Simulation summary

MS2 predicts that LaMgZn2Al2 (P-3m1) (remark: doubtful: it includes the strain energy of another functional's geometry) has a formation energy of -0.32 eV/atom. DFT (LDA) predicts that CaAu2Al (P63/mmc) has a formation energy of -0.72 eV/atom. PET-OMAD-S+D3(BJ) (machine-learned potential) predicts that Y2SSe2 (R-3m) has a formation energy of -1.95 eV/atom. PET-MAD-S 1.6 (machine-learned potential) predicts that BaCa2I6 (P-31m) has a formation energy of -2.07 eV/atom.